{"compound": "CBrN", "space_group": "R3m, No. 160", "method": "MVS", "direction-averaged hole mass mh (harmonic mean) [m_e]": 1.907}